Calculated properties

Q: What does DFT-PBEsol give for Hg4Zn2S3Se3 (P3m1)?
A: The single-crystal elastic constant C44 is 15.74 GPa, the Poisson's ratio (Hill) is 0.363, the polycrystalline longitudinal sound velocity is 3.402 km s⁻¹, the transverse sound velocity v_t of the polycrystalline aggregate is 1.580 km s⁻¹ and the Debye temperature (elastic) is 181.5 K.

Q: What does DFT-r2SCAN give for LuRhH6 (lutetium rhodium hydride) (R-3m, rhombohedral)?
A: The m_e* is 0.50 m_0.

Q: What does DFT (LDA) give for NbMoN (niobium molybdenum nitride) (P4/nmm, tetragonal) (-1% biaxial strain in the (001) plane)?
A: The V/N is 12.0 Å³ per atom.

Task: estimate the DFT-PBEsol result for InAl3PSb3 (R3m).
Answer: formation energy from the elements -0.16 eV atom⁻¹